Simulation summary

trigonal Ag<sub>2</sub>LiCl<sub>2</sub>Br(11-20) surface (space group P3m1), film 7.7 angstroms in thickness | HSE | computed smallest direct gap: 3.471 eV